Task: estimate the DD-r²SCANH with spin-orbit coupling result for NbRbF6 [No. 225].
Answer: calculated bandgap 12.79 eV

Task: estimate the DD-r²SCANH with spin-orbit coupling result for SnInCuSe4 [No. 82].
Answer: calculated bandgap 1.34 eV
As measured, SnInCuSe4 (tetragonal) has a band gap of 0.71 eV.